Simulation summary

According to PBEsol, Va_F^× in matlockite-type BaFCl (24-atom cell) has a total magnetization of the cell of 1 μB and a largest atomic spin magnetic moment of 0.028 μB.
According to PBEsol, Hg_Al (site 1 of 4) in InAl2N3 [P3m1, no. 156] (1 in 12) (remark: doubtful: the moment doesn't fit the electron count, so bands are partly filled on this k-mesh) has a total magnetization of the cell of 0.786 μB and a largest atomic spin magnetic moment of 0.118 μB.
According to PBE+U+D3(BJ), Cu_Zn in Mg3Zn2O5 [C2/m, no. 12] (1 in 6) has a total magnetization of the cell of 1 μB and a largest atomic spin magnetic moment of 0.679 μB.
According to mBJ, Va_Sn^× in Sn3Ge3N8 [R-3m, no. 166] (28-atom cell) has a total magnetization of the cell of 4 μB and a largest atomic spin magnetic moment of 0.589 μB.
At the r²SCAN level, a neutral H interstitial in Li3Sb [Fm-3m] (32-atom cell) (remark: doubtful) shows a total magnetization of the cell of 0.954 μB.
At the PBEsol level, N substituting for O (next to 1 Ta) in Ba2ScTaO6 [P4/mmm] (1 in 24) (remark: doubtful: the moment doesn't fit the electron count, so bands are partly filled on this k-mesh) shows a total magnetization of the cell of 0.786 μB and a largest atomic spin magnetic moment of 0.366 μB.
According to HSE06, B_C in a sheet of carbon (1 in 32) (remark: doubtful) has a total magnetization of the cell of 1 μB.
According to LDA, Ag_Zn in MgZnO2 [P-4m2, no. 115] (1 in 8) has a total magnetization of the cell of 0.999 μB and a largest atomic spin magnetic moment of 0.300 μB.